According to LAK on r2SCAN geometries, a Zn atom (bonded to 4 O; 2.35 Å from the defect) (the higher in coupling of 2 such) at interstitial H (charge -1; as a hydroxyl; nearest metals Zn at 2.3 Å, Zn at 2.3 Å, Zn at 2.6 Å, In at 2.6 Å and In at 2.6 Å) in indium zinc oxide (amorphous, 1 In per 5 Zn) (remark: such values missed their lab check; a learned potential made the glass; metals trap two of the electrons, and in HSE06 such forms are almost never as stable as charge +1; the sign means little, as η is near 1) has a nuclear quadrupole coupling constant C_Q of ⁶⁷Zn of 20.6 MHz.

At the LAK on r2SCAN geometries level, a Zn atom (bonded to 4 O; 3.72 Å from the defect) at interstitial H (charge -1; as H on metal; nearest metals Zn at 1.6 Å, Zn at 1.6 Å, Ga at 3.0 Å, Zn at 3.5 Å and Zn at 3.6 Å) in gallium zinc oxide (amorphous, 1 Ga per 2 Zn) (remark: such values missed their lab check; a learned potential made the glass; usually not the lowest form at this charge; includes a lasting rearrangement of the glass) shows a nuclear quadrupole coupling constant C_Q of ⁶⁷Zn of 16.4 MHz.

According to HSE06 on r2SCAN geometries, a Zn atom (bonded to 3 O; to 4 O without the defect; 1.83 Å from the defect) at an O vacancy holding one H (charge -1; as H on metal; the missing O was bonded to 4 Zn; nearest metals Zn at 1.6 Å, Zn at 1.6 Å, Zn at 1.8 Å, Zn at 2.1 Å and Zn at 3.3 Å) in indium zinc oxide (amorphous, 1 In per 2 Zn) (remark: such values missed their lab check; a learned potential made the glass; it may ionize in a larger cell; metals trap two of the electrons, and in HSE06 such forms are almost never as stable as charge +1) has a nuclear quadrupole coupling constant C_Q of ⁶⁷Zn of -17.2 MHz.

According to r²SCAN, a Zn atom (bonded to 4 O; 2.29 Å from the defect) at interstitial H (charge +1; as a hydroxyl; nearest metals Zn at 2.3 Å, Zn at 2.3 Å, Zn at 2.4 Å, Zn at 2.6 Å and Zn at 2.9 Å) in amorphous Ga-Zn oxide (Ga:Zn = 1:5) (remark: such values missed their lab check; a learned potential made the glass) has a nuclear quadrupole coupling constant C_Q of ⁶⁷Zn of -15.6 MHz and an asymmetry ηQ of the quadrupole coupling tensor of 0.88.